When Sb migrating via a 119° Si⁴⁺-O-Si⁴⁺ linkage (across linkage 1) in model A of the amorphous SiO₂ network is calculated with PET-MAD (a learned potential), the migration barrier height ΔEm is 0.25 eV.

We ran the mean of r2SCAN and BEEF-vdW on oxygen on Tc(0001) and found that its E_ads(O) at 1/4 ML is -3.60 eV, its O adsorption energy (θ = 1/4 → 1/2 ML) is -3.36 eV, its adsorption energy E_ads of the O added between 1/2 and 1 ML is -2.78 eV, its adsorption-induced work-function shift ΔΦ at θ = 1/4 ML is 0.33 eV, its out-of-plane O vibration frequency at 1/4 monolayer is 506 cm-1 and its energy change ΔE for reversing the order of the top two layers beneath an oxygen adlayer is 0.00 eV per atom.